Calculated properties

When the (10-10) surface of RhCo (R-3m) (5.3 Å film) is calculated with DFT (PBEsol), the net magnetic moment is 1.3 μB per atom.